Calculated properties

At the rev-vdW-DF2 level, adsorbed SiHCl$_3$ on bare Ta(110) (coverage 0.81 per nm², intact) (remark: at best metastable, as a reacted form is lower in r2SCAN+rVV10) shows a shortest bond from adsorbate Cl to surface Ta of 3.12 Å.